Within HSE06-D3(BJ)//r2SCAN+rVV10, the reaction CF3C2H4SH → C3H4F3S* + H* (by S-H scission) on amorphous HfO2 with 6.7 OH per nm² (1.19 nm² cell) (remark: not checked against measurements; one patch of a glass that a learned potential made; the product is barely a minimum) is found to have an energy of the adsorbed products relative to the separated reactants of -1.02 eV.
Within r2SCAN-D4//ωB97X-D3(BJ), the gas-phase DEA reaction SiCl3(OH) + e⁻ → SiCl2(OH) + Cl⁻ (remark: not checked against measurements) is found to have a 0 K thermochemical threshold energy of 1.09 eV.
N on O's site next to N on O's site in beta-Ga2O3 (C2/m) (charge 0, on the O site with 3 Ga at 1.84 to 1.94 Å, atom: N with 1 N at 1.54 Å and 3 Ga at 1.94 to 2.03 Å, part of the defect) was studied in DFT (r2SCAN), where its ground-state partial charge on nitrogen from Bader analysis equals -1.07 e.
Within transition-state theory on rev-vdW-DF2//r2SCAN+rVV10, the reaction BH2* → BH* + H* (decomposition of an adsorbed fragment; the group's H moves to a surface Ge atom that is three or more bonds from its site, and its B atom bonds to a surface Ge atom that is two bonds from its site) at the two atoms of one dimer (Ge-BH2 and Ge-H) on otherwise clean Ge(001)-2×1 at ε∥ = −1.5% (surface supercell of 2.48 nm²) (remark: r2SCAN+rVV10 missed its lab check on barriers; a state with two lone dangling bonds may have a lower, spin-polarized form; the surface rearranged as it relaxed) is found to have a base-10 logarithm of the barrier-crossing rate constant in s⁻¹ at 300 °C of -1.4, a base-10 logarithm of the barrier-crossing rate constant in s⁻¹ at 400 °C of 0.8 and a base-10 logarithm of the barrier-crossing rate constant in s⁻¹ at 500 °C of 2.4.